Calculated properties

Calculations on RbGa3S5 (#14) with r²SCAN+rVV10 yield an electron m* at 2° relative to the a axis of 0.36 m_e, an electron effective mass m_e* along the b direction of 0.41 m_e and an electron effective mass at 2° from c* of 0.71 m_e.
With DFT-r2SCAN, we obtain for Ba5Si2N6 (P212121) a bulk modulus K of 68 GPa.
With r²SCAN shifted to the HSE06 gap, we obtain for CdZnO2 (#36) a zero-frequency electronic refractive index of 2.21, an electronic dielectric constant of 4.90, a refractive index at a wavelength of 589 nm of 2.28, an optical birefringence (λ → ∞) of 0.031, a birefringence at 589 nm of 0.156 and a direct absorption onset at α = 1 μm⁻¹ of 1.43 eV.
Calculations on Hf2Ni2AlBi (#122) with DFT-r2SCAN yield a V_zz(Bi) of 8.26 ×10²¹ V/m², an EFG asymmetry parameter η at the Bi site of 0.00, a modulus of the bismuth nuclear quadrupole coupling e²Qq/h of 84.3 MHz and a highest Bi NQR frequency of 14.0 MHz.
With r²SCAN+rVV10, we obtain for Ba2Cu2Se2S (C2/m) a C11 of 105 GPa, a C12 of 18.9 GPa, a C13 of 35.6 GPa, a C22 of 107 GPa, a C23 of 46.7 GPa and a C33 of 80.6 GPa.
Calculations on Ni5Rh2Pd2 (#2) with DFT-r2SCAN yield a site-projected magnetic moment of Rh of 0.89 μ_B and a site-projected magnetic moment of Pd of 0.34 μ_B.
Calculations on NaSc(HPO4)2 (#9) with DFT-r2SCAN yield an O 2p PDOS per atom integrated over occupied states of 5.0 and a barycentre of the filled part of the O 2p band referenced to the valence band edge E_v of -2.65 eV.
Calculations on LaPtCu2 (#160) with DFT-r2SCAN yield a V_zz(La) of -10.4 ×10²¹ V/m², an EFG asymmetry parameter η at the La site of 0.00, a modulus of the lanthanum nuclear quadrupole coupling e²Qq/h of 52.0 MHz and a highest La NQR frequency of 11.1 MHz.
With r²SCAN+rVV10, we obtain for Cd2GeSe4 (#82) a m*_DOS (electrons) of 0.15 m_e, a conduction band effective density of states N_c at 300 K of 1.4e+18 cm^-3, an energy distance from the lowest conduction band to the next of 1.41 eV, a hole effective mass of 0.72 m_e, a hole density-of-states effective mass of 1.9 m_e and an effective valence band density of states (300 K) of 6.6e+19 cm^-3.
With r²SCAN+rVV10, we obtain for Ag2Ga2Te3S (C2) a bulk modulus (K) of 47.5 GPa.
Calculations on VO2Te (#12) with r²SCAN+U yield a bandwidth of hyperbolic dispersion of 2.22 eV and an interband ε_2 averaged over 800–2500 nm of 18.
Calculations on NbW (#227) with DFT-r2SCAN yield an average Bader volume per Nb atom of 14.7 Å³ and an average Bader volume per W atom of 18.8 Å³.
Calculations on Ca2PtCuAl4 (#38) with DFT-r2SCAN yield a real part ε_1 of the complex permittivity for 633 nm light of -1.5 and a dielectric loss factor ε″ at 633 nm wavelength of 15.
Calculations on C10H26O6P2Sn (#2) with r²SCAN+rVV10 yield an effective mass of electrons in the [110] direction of 1.7 m_e, an electron effective mass m_e* at 33° to [1−10] of 3.3 m_e and an electron effective mass m_e* at 12° to [1−11] of 4.7 m_e.
Calculations on NpRuSbH2 (#63) with DFT-r2SCAN yield a total magnetic moment per atom of 0.85 Bohr magnetons per atom.
Calculations on (C4H6O2N2)(C2H2O4)·2H2O (#2) with r²SCAN+rVV10 yield a G of 8.0 GPa, a modulus of elasticity of 21.4 GPa, a Poisson's ratio σ of 0.33, a crystal density of 1.67 g/cm³, a bulk modulus (K) of 16.9 GPa and a universal anisotropy index (5G_V/G_R + K_V/K_R − 6) of 6.5.
Calculations on K2Pb2S3 (#199) with r²SCAN+rVV10 yield a V_zz(K) of 0.22 ×10²¹ V/m², an EFG asymmetry parameter η at the K site of 0.00, a modulus of the potassium nuclear quadrupole coupling e²Qq/h of 0.319 MHz, a highest K NQR frequency of 0.160 MHz, a V_zz(Pb) of -11.0 ×10²¹ V/m² and an EFG asymmetry parameter η at the Pb site of 0.00.
Calculations on Cs2YPuS4 (#10) with r²SCAN+rVV10 yield an average Bader volume per Cs atom of 35.6 Å³, an average Bader volume per Y atom of 14.9 Å³, an average Bader volume per Pu atom of 20.8 Å³ and an average Bader volume per S atom of 32.1 Å³.
With DFT-HSE06, we obtain for LiCu3ZrS4 (P-43m) a calculated E_gap of 3.08 eV.
Calculations on Eu(BH4)2 (#60) with r²SCAN shifted to the HSE06 gap yield a direct absorption onset at α = 1 μm⁻¹ of 3.74 eV, a calculated onset–gap separation (E_onset − E_gap) of 0.13 eV, a direct absorption onset at α = 10 μm⁻¹ of 3.88 eV, an α_direct at λ = 589 nm of 0.00 per μm and an ideal PCE at 0.5 μm absorber thickness (direct transitions only) of 0.4 %.
With DFT-r2SCAN, we obtain for MgRh4In3 (#139) an E_f of -0.59 eV atom⁻¹.
Calculations on Y4Cu3Sb8 (I-42m) with DFT-r2SCAN yield an orbital-resolved DOS at E_F for Y 4d (eV⁻¹ per Y atom) of 0.23, an orbital-resolved DOS at E_F for Cu 3d (eV⁻¹ per Cu atom) of 0.093, an orbital-resolved DOS at E_F for Sb 5s (eV⁻¹ per Sb atom) of 0.028 and an orbital-resolved DOS at E_F for Sb 5p (eV⁻¹ per Sb atom) of 0.32.
With DFT-r2SCAN, we obtain for GdIn3 (Pm-3m) a total magnetic moment per atom of 0.00 Bohr magnetons per atom.
With r²SCAN+U, we obtain for Sr8V6O19 (#5) an average electron effective mass of 7.80 m_e.